Q: What does r2SCAN give for tetragonal KGdTa2O7 (P4/mmm)?
A: The theoretical minimum direct energy gap is 2.60 eV and the theoretical band-gap energy (incl. SOC) is 2.59 eV.

Task: estimate the HSE06 result for monoclinic TlBiCl4 (C2/c).
Answer: theoretical minimum direct energy gap 4.26 eV, theoretical band-gap energy (incl. SOC) 3.22 eV and theoretical SOC-corrected minimum direct gap 3.42 eV